Calculated properties

r2SCAN+rVV10 run on CsTlSiSe2S in C2/m, monoclinic finished: conduction-band effective mass = 0.99 m_0
r2SCAN+rVV10 run on Ba7Br2Cl12 in P-6, hexagonal finished: conduction-band effective mass = 0.65 m_0